First-principles data

crystal  symmetry  method  electron effective mass for density of states calculations [m₀]  effective DOS Nc (T = 300 K) [cm⁻³]  spacing of the two lowest CBs [eV]  hole effective mass [m₀]  effective hole mass for density of states calculations [m₀]  NV (300 K) [cm⁻³]
C2H8N8O6  P-1  r2SCAN+rVV10  15  1.5e+21  0.04  2.3  2.8  1.2e+20
Pd3PtS4  P42/m  DFT-r2SCAN  0.63  1.3e+19  1.88  0.93  2.4  9.3e+19
C10H12N6O2  P21/c  r2SCAN+rVV10  6.4  4e+20  0.00  4.0  5.5  3.2e+20
Nb4Li2O11  C2/m  r2SCAN+rVV10  3.4  1.6e+20  0.90  7.2  11  9.2e+20